We ran PBEsol on HSE06 geometries on the (N_{O} + N_{O}) complex in theta-Al2O3 (space group C2/m) (charge -1, spin 1/2, on the O site with 3 Al at a mean 1.79 Å and the O site with 3 Al at a mean 1.79 Å, about C2h symmetry, nucleus: O with 4 Al at 1.80 to 2.05 Å, 2.79 Å from the atom with the most spin, mean of 4 alike) (remark: this charge is never the stable one) and found that its ¹⁷O isotropic hyperfine coupling constant is 2.76 MHz, its axial component of the ¹⁷O hyperfine tensor, (A∥ − A_iso)/2 is -0.13 MHz, its ¹⁷O NQCC is 1.13 MHz and its spin density integrated over the atom's Voronoi cell is -0.002 electrons.